DFT results

DFT (PBEsol) predicts that InGa2AlAs4 (Pm) has an avg. NN distance at the As site (4 neighbors) of 2.501 Å.
DFT (PBEsol) predicts that Al2AsGaN4 (Pm, No. 6) has an avg. NN distance at the As site (4 neighbors) of 2.143 Å.
DFT (PBEsol) predicts that platinum bismuth arsenide (Pt2Bi3As) (P21, No. 4) has an avg. NN distance at the As site (4 neighbors) of 2.626 Å.